formula  system  theory  remark  result
V_O defect in amorphous InGaZnO4  EF at the CBM, referenced to ½O2  DD-PBE0  a learned potential made the glass; not checked against measurements  σ(E_f) at the most stable site across samples, q = +2 0.19 eV; σ(E_f) at the most stable site across samples, q = 0 0.24 eV
clean Cu(111) surface versus an a-Ta2O5 surface with 4.7 OH groups per nm²  initial uptake of HfI4 with no inhibitor, p_precursor = 10 Pa  transition-state theory on optB88-vdW//r²SCAN+rVV10 (no better than guessing on published processes)  r2SCAN+rVV10 missed its lab check on sticking probabilities; first steps on ideal surfaces, not a film's selectivity; one patch of a glass that a learned potential made; the slab has a lower form; this approach missed its lab check on selectivity; uptake on Cu(111) may be too high; uptake on Ta2O5 may be too high  log10 of the uptake rate ratio of Cu(111) to Ta2O5 at 150 °C 0.0; log10 of the uptake rate ratio of Cu(111) to Ta2O5 at 250 °C 0.0; log10 of the uptake rate ratio of Cu(111) to Ta2O5 at 350 °C -0.8
gas-phase dissociative ionization e⁻ + AlCl3(PMe3) → AlCl3 + PMe3⁺ + 2 e⁻  -  ωB97M-V//ωB97X-D3(BJ)  not checked against measurements  thermochemical threshold at 0 K 9.32 eV
β-Si3N4(0001) termination carrying 6.0 NH2 + 6.0 NH per nm²  F atom (in F4H2NW; bonded to W; accepting an H bond from N; one of 3 alike) of the adsorbed product of the step N-WF5* + NH3 → N-WF4(NH2)* + HF (earlier: WF6 binds at N-H and loses F as HF), areal coverage of 0.67 per square nanometer  r²SCAN+rVV10  the product may have lower forms  d_F-W 1.91 Å; H-bond distance as acceptor, measured to the H on the donor N 2.17 Å; perpendicular height above the outermost heavy atom of the adsorbate-free substrate 1.6 Å
initially bare GaAs(110) surface at HF coverage of 4.4 nm⁻²  removal of one surface atom as GaF3(g), 1.35 nm^2 surface supercell  HSE06//r²SCAN+rVV10  not checked against measurements; an upper bound  lowest removal energy found among the sites, with any ligands supplied by the surface 3.20 eV
baddeleyite-type HfO₂  Tc substitutional on Hf, total magnetization (μB): 2 for q = +1, 3 for q = 0  HISS  this method missed its lab check  (+1/0) donor level above the valence band 2.13 eV; (+1/0) donor level below the conduction band 4.44 eV
In-Zn-O in the amorphous phase (In:Zn at. ratio 1:3)  O atom (bonded to 2 In and 2 Zn at 2.05 to 2.18 Å), undefected host, quenched structure no. 1  r²SCAN with semicore states  such values missed their lab check; a learned potential made the glass  electric quadrupole coupling constant C_Q of the O-17 nucleus -1.90 MHz
surface reaction CH2CH_ads → CH2_ads + CH_ads on NiSi2(111), Si termination  -  rev-vdW-DF2  -  dTS(C–C) of the breaking bond 2.66 Å; magnitude of the TS imaginary frequency with the slab atoms held fixed 129 cm-1; total net Bader charge of the adsorbed species in the TS geometry -2.15 e; ZPE(TS) − ZPE(reactant state) -0.10 eV
gaseous SI⁻  singlet, anion of: sulfur monoiodide  ωB97X-D3(BJ)  -  S–I separation 2.381 Å
non-crystalline In–Ga–Zn oxide with [In]:[Ga]:[Zn] = 1:4:1  In atom (bonded to 5 O; 2.69 Å from the defect) at an O vacancy holding two H (charge +2; as one H on metal and a hydroxyl; the missing O was bonded to 3 Ga; nearest metals Ga at 1.8 Å, Ga at 2.4 Å, Ga at 2.8 Å, Ga at 2.9 Å and Ga at 3.1 Å)  HSE06 on r²SCAN geometries  such values missed their lab check, which had only other elements; a learned potential made the glass  quadrupole coupling constant C_Q of ¹¹⁵In -250 MHz
bare NiAl (110) substrate  P atom (bonded to 2 Ni and 2 Al of the surface) of reacted PCl3 (split into P (on Al and Ni) and 3 × Cl (on Al and Ni)), areal coverage of 1.08 per square nanometer  r²SCAN ΔSCF on r²SCAN+rVV10 geometries  not checked against measurements; other products may be lower  phosphorus 2p3/2 core-electron binding energy shift (ΔCEBE) from P bonded to 3 Cl in gaseous PCl3, after addition of the work function of the surface without adsorbate -7.18 eV; initial-state component of the P 2p3/2 XPS chemical shift with respect to P coordinated by 3 Cl in gaseous PCl3, after addition of the adsorbate-free substrate's work function -3.26 eV; screening contribution to the P 2p3/2 binding energy shift with respect to P bound to 3 Cl in gaseous PCl3, with the work function of the adsorbate-free surface added -3.92 eV
5-atom Ni cluster on bare β-Mo2N(001)  lowest-energy non-flat-lying structure  PBEsol  -  minimum intra-cluster Ni-Ni bond length 2.26 Å; closest contact with a surface N atom 1.85 Å; Q_Bader of the cluster -0.59 e; Σm_Hirshfeld over the cluster atoms (spin only) 0.8 μB; adhesion energy from a single-point free-cluster reference at the supported geometry (positive if bound) 11.53 eV
gas-phase reaction GeMe3(NiPr2) → GeMe3 + NiPr2  -  a collision-limit estimate on ωB97M(2)//PBE0-D3(BJ)  not checked against measurements  log10 of the upper limit to the high-pressure-limit rate constant (s⁻¹) at 200 °C -14.1; log10 of the upper limit to the high-pressure-limit rate constant (s⁻¹) at 300 °C -8.2; log10 of the upper limit to the high-pressure-limit rate constant (s⁻¹) at 400 °C -4.0
a free-standing (112) film of 6 cation layers cut from anatase (I41/amd) TiO2  with 4 H2O taken up on each face per 29 Å² cell  r²SCAN+rVV10  the same calculation in HSE06 missed its lab check; some molecules are loosely bound and turn easily; sensitive to the arrangement of H; the k-mesh can miss a band edge  ionization energy from the bulk VBM averaged over both surfaces 7.27 eV
reaction of HF with GeH2F(GeH3) in water to give GeH2F2 and GeH4  1 M undissociated species in pure water, implicit solvent only  PBE0-D3(BJ)/SMD//B3LYP-D4  checked against only a few measurements; the continuum hydrates HF too weakly  reaction free energy at 25 °C -27.5 kJ mol⁻¹
the gas-phase reaction Ir(thd)(chd) + H2 → IrH(chd) + Hthd  chd: 1,3-cyclohexadiene, thd: 2,2,6,6-tetramethyl-3,5-heptanedionato  PBE0-D3(BJ)  -  magnitude of the imaginary frequency at the transition state 557 cm-1; d(H-H) of the breaking bond in the transition state 0.964 Å; transition-state Ir-O bond length (bond being broken) 3.022 Å; transition-state O-H bond length (bond being formed) 1.409 Å; transition-state Ir-H bond length (bond being formed) 1.696 Å
non-crystalline In–Ga–Zn oxide with [In]:[Ga]:[Zn] = 2:3:1  O atom (bonded to 2 In and 1 Ga; 3.23 Å from the defect) at an O vacancy (charge +2; the missing O was bonded to 1 In and 2 Ga; nearest metals Ga at 2.2 Å, In at 2.3 Å, Ga at 2.4 Å, Ga at 3.4 Å and Zn at 3.5 Å)  r2SCAN  such values missed their lab check; a learned potential made the glass  electric quadrupole coupling constant C_Q of the O-17 nucleus 4.76 MHz; asymmetry parameter of the nuclear quadrupole interaction 0.30
aqueous cleavage of the Si-O bond of Si(OH)-O at a corner of the prism Si6O9, on the edge between its two triangles, whose other corners bear H (a cluster model of SiO2) by HF  associative pathway, 3 additional explicit waters, etchant concentration 1 mol/L  PBE0-D3(BJ)/SMD//B3LYP-D4  this method missed its lab check  Gibbs energy change ΔG for forming the prereaction complex from the separated reactants at 25 °C 18.1 kJ mol⁻¹; Gibbs free energy of the first transition state (Si-F bond formation) relative to the separated reactants at 25 °C 49.2 kJ mol⁻¹; ΔG for forming the first intermediate, an adduct, from the separate reactants at 25 °C 41.8 kJ mol⁻¹; free energy of the second transition state (2 hydrogen transfers) with respect to the isolated reactants at 25 °C 63.7 kJ mol⁻¹; Gibbs free energy of the second intermediate (adduct) relative to the separated reactants at 25 °C 61.1 kJ mol⁻¹; free energy of the third transition state (Si-O bond breaking) with respect to the isolated reactants at 25 °C 66.4 kJ mol⁻¹
Sr-substituted m-phase Hf0.5Zr0.5O2 (P21/c) with a Sr cation fraction of 9.38% and a compensating O-vacancy fraction of 4.69%  zero stress, one Zr15Hf14Sr3O61 special quasirandom structure (SQS)  r²SCAN+rVV10  not checked against measurements  isotropic aggregate bulk modulus, (KV + KR)/2 143 GPa; Hill average of the shear modulus, μH 66 GPa
gaseous LaCp2Br  -  PBE0-D3(BJ)  -  molecular dipole moment 3.67 D; HOMO energy level -6.78 eV; theoretical HOMO–LUMO gap 5.02 eV; zero-point vibrational energy (ZPVE) 439.7 kJ mol⁻¹; standard molar entropy S°_m(298 K) 484 J/(mol K); wavenumber of the strongest IR-active mode in the harmonic approximation 793 cm-1
c-Si  H-Au pair (H_i–Au_Si), charge 0, spin 1, about Cs symmetry, nucleus: Si with 1 H at 1.69 Å, 3 Si at 2.33 to 2.35 Å and 1 Au at 2.55 Å, 2.55 Å from the atom with the most spin  HSE06  the ground state is unsure; the isotropic part lacks core polarization  ²⁹Si principal hyperfine coupling constant (smallest in magnitude) 2.98 MHz; intermediate-magnitude principal value of the ²⁹Si hyperfine tensor 3.60 MHz; largest-magnitude principal value of the ²⁹Si hyperfine tensor -15.2 MHz
gas-phase reaction Al(iPr)3 + NH3 → Al(iPr)2(NH2) + C3H8  -  CCSD(T)//PBE0-D3(BJ)  not checked against measurements; the barrier from the reactants' complex may be much higher  ΔH‡ (298 K), one step, relative to separated reactants 2.6 kJ mol⁻¹
gas-phase reaction CoBr2 + H2 → CoHBr + HBr  -  transition-state theory on r²SCAN-D4//PBE0-D3(BJ)  not checked against measurements; the saddle lies below the separated products; oxidative addition wasn't searched  common logarithm of the pseudo-unimolecular rate constant in s⁻¹ at 200 °C with the co-reactant at 100 Pa -10.6; common logarithm of the pseudo-unimolecular rate constant in s⁻¹ at 300 °C with the co-reactant at 100 Pa -7.2; common logarithm of the pseudo-unimolecular rate constant in s⁻¹ at 400 °C with the co-reactant at 100 Pa -5.0
shorted parallel-plate capacitor made of (0001)-oriented WZ Al0.67Sc0.33N and (111)-oriented, titanium-terminated TiN electrodes  8 cation planes thick, ordered alloy with zigzag chains of the rarer cation, at +1% biaxial strain, rock-salt TiN strained to fit the film, abrupt single-domain model  PBEsol on r²SCAN+rVV10 geometries  the same calculation in r2SCAN+rVV10 missed its lab check; includes any change in the interface's bonding  change in the interfacial barrier EC − EF on ferroelectric switching (P away from minus toward the electrode) -0.94 eV